DFT results

Ti-site co-substituted BaTiO3 perovskite (1 In + 1 Ta, 8-f.u. cell), lowest-energy configuration found, zero stress, space group Cm, pseudocubic axes with a ≤ b ≤ c | PBEsol (remark: not checked against measurements; includes local shifts around the defects) | mean polar displacement of Ti along a 0.075 Å | mean polar displacement of Ti along b 0.075 Å | mean polar displacement of Ti along c 0.158 Å
Ruddlesden-Popper phase Ba4Ti3O10, (001) film, 0% biaxial strain, Fmm2, axes of the ideal Ruddlesden-Popper cell with a ≤ b | LDA (remark: not checked against measurements) | mean polar displacement of Ti along a 0.058 Å | mean polar displacement of Ti along b 0.058 Å | mean polar displacement of Ti along c 0.000 Å